{"formula": "Sc4Rh2In5", "sg": "P2/m", "case": "(001) surface", "xc": "r²SCAN", "surface energy σ [J/m2]": 1.04}
{"formula": "Ti3MoGa2(0 1 0) surface", "sg": "Cmmm, orthorhombic", "xc": "r²SCAN", "surface energy σ [J/m2]": 1.72}
{"formula": "V5B6", "sg": "Cmmm, orthorhombic", "xc": "GGA-PBEsol", "G [GPa]": 249, "elastic modulus [GPa]": 582}
{"formula": "FeCo2", "sg": "P4/mmm", "case": "(110) surface", "xc": "r²SCAN", "remark": "on (110), next to Co and Fe", "r2SCAN E_act for N2_ads dissociation [eV]": 1.63, "activation barrier E_a for dissociative adsorption of N2(g) calculated with the r2SCAN functional [eV]": 1.27, "final-state energy for N2 dissociation onto adjacent sites (r2SCAN) [eV]": -0.72, "r2SCAN TS energy for N2 dissociation relative to the gas-phase molecule and clean surface [eV]": 1.270}